compound; symmetry; functional; remark; result
rhombohedral Nd3Pt4; R-3; DFT-r2SCAN; -; "interband ε2 (3 eV) 15; interband ε2 (5 eV) 8.2"
hexagonal As2PtZr6; P-62m; DFT-r2SCAN; metallic, and in good metals electrons carry most of the heat; "bulk over shear modulus 1.92; longitudinal sound speed 5.28 km/s; transverse sound speed 2.93 km/s; mean sound speed 3.26 km/s; Debye temperature 356 K; minimum lattice thermal conductivity 0.84 W/(m K)"
La6Mg2FeCo; R3m; DFT-r2SCAN; -; "colour CIELAB (L*) 79; colour CIELAB (a*) -4; colour CIELAB (b*) 6; colour CIELAB (C*) 8"
monoclinic B2Cl8Sr; C2/c; r²SCAN+rVV10; -; "mean Bader charge (Sr) 1.64 e; mean Bader charge (B) 2.04 e; mean Bader charge (Cl) -0.71 e"